First-principles data

We ran r2SCAN, by a search for non-collinear orders on Li3Mn2SnAs [No. 99] and found that its total magnetization from a noncollinear calculation is 0.00 μB per formula unit.

We ran r2SCAN+U, by a search for non-collinear orders on FeSbO4 [Cm] and found that its total magnetization from a noncollinear calculation is 1.67 μB per formula unit.

We ran r2SCAN, by a search for non-collinear orders on Mn3Fe2WO9 [P63cm] and found that its total magnetization from a noncollinear calculation is 5.00 μB per formula unit.

When MnPd2F6 [Aea2] is calculated with r2SCAN+U, by a search for non-collinear orders, the total magnetization from a noncollinear calculation is 0.00 μB per formula unit.

We ran LDA, by a search for non-collinear orders on BaMnGa [No. 129] and found that its total magnetization from a noncollinear calculation is 0.00 μB per formula unit.

When Mn5FeAl2 [No. 115] is calculated with r2SCAN+rVV10, by a search for non-collinear orders, the total magnetization from a noncollinear calculation is 3.92 μB per formula unit.

When Fe2O3 [No. 24] is calculated with r2SCAN+U, by a search for non-collinear orders, the total magnetization from a noncollinear calculation is 2.50 μB per formula unit.

We ran r2SCAN, by a search for non-collinear orders on SrCoOS [No. 186] and found that its total magnetization from a noncollinear calculation is 0.00 μB per formula unit.

When Cu2ZrF10 [No. 187] is calculated with r2SCAN, by a search for non-collinear orders, the total magnetization from a noncollinear calculation is 0.00 μB per formula unit.